First-principles data

Within DFT-LDA, the FH2K2Rb (110) surface in I4/mmm, #139 (8.4 Å thin film) is found to have an ionization energy of 3.6 eV.
A (100)-oriented film of Cd2HgTe3 (~14 Å slab cut parallel to the {11-20} planes of the hexagonal parent structure) was studied in HISS, where its ionization energy equals 5.8 eV.
the BaCaTe4 (100) surface in P4/nbm, #125 (13.8 Å thin film) was studied in N12, where its ionization energy equals 4.2 eV.
the Li2O (001) surface in P42/mnm, #136 (18.4 Å thin film) was studied in DFT-LDA, where its ionization energy equals 5.2 eV.
the Ga5P2Sb3 (010) surface in Imm2, #44 (10.3 Å thin film) was studied in r2SCAN meta-GGA, where its ionization energy equals 4.9 eV.
Within DFT-LDA, the (010) surface of La2ScInO6 in P21/c (11.3 Å film) is found to have an ionization energy of 5.8 eV.
Within rVV10, a 2D slab of ReS4W in P-1, #2 (number of layers: 2) is found to have an ionization energy of 5.9 eV.
Within HSEsol, the Ge2Sn (001) surface in Imma, #74 (hydrogen-terminated film, 12.0 Å thick) (remark: doubtful: this k-mesh is coarse for a metal) is found to have an ionization energy of 4.5 eV.
the AlInPSb (010) surface in Cc, #9 (4.2 Å thin film) was studied in DFT (PBEsol), where its ionization energy equals 5.3 eV.
Within vdW-DF-C09, the (110) surface of Ba4P2O in Cmce (9.7 Å film) is found to have an ionization energy of 1.7 eV.
the CdMgSe4Zn2 (010) surface in Cm, #8 (10.3 Å thin film) was studied in r2SCAN+D3(BJ)-ATM, where its ionization energy equals 6.1 eV.
A sheet of LiCrBr4 in P2/m (3 layers) was studied in rVV10, where its ionization energy equals 6.3 eV.
Within LAK, the AgBGeO4 (100) surface in I-4, #82 (12.1 Å thin film) is found to have an ionization energy of 5.5 eV.
Within r2SCAN meta-GGA, a 2D slab of S3Zr is found to have an ionization energy of 6.3 eV.
Within HLE17, the CdTe (010) surface in Pbca, #61 (4.6 Å thin film) is found to have an ionization energy of 6.8 eV. Experimentally, CdTe (F-43m) has an ionisation energy of 5.72 eV.
Within r2SCAN meta-GGA, a 2D slab of Hf4Se8Te2Zr is found to have an ionization energy of 5.1 eV.
the FFrO2Se (010) surface in P21/m, #11 (13.2 Å thin film) was studied in HSE06 hybrid DFT, where its ionization energy equals 7.4 eV.
A sheet of AgS2 in Fmmm (2 layers) was studied in r2SCAN+rVV10, where its ionization energy equals 5.5 eV.
Within r2SCAN meta-GGA, the Cl4F2Rb2V (110) surface in C2/m, #12 (22.4 Å thin film) is found to have an ionization energy of 6.3 eV.
the AlLuMgO4 (11-20) surface in R3m, #160 (5.0 Å thin film) was studied in r2SCAN meta-GGA, where its ionization energy equals 5.4 eV.
the CsP2RbZn2 (11-20) surface in P-3m1, #164 (10.2 Å thin film) was studied in DFT-LDA, where its ionization energy equals 3.5 eV.
the O4Sn3 (100) surface in Pbam, #55 (18.2 Å thin film) was studied in vdW-DF-C09, where its ionization energy equals 5.3 eV.
Within HSE06 hybrid DFT, the Cl2Fr4O (100) surface in I4/mmm, #139 (14.5 Å thin film) is found to have an ionization energy of 2.7 eV.
Within MS1, the Fr2H6Pd (110) surface in Fm-3m, #225 (6.4 Å thin film) is found to have an ionization energy of 5.2 eV.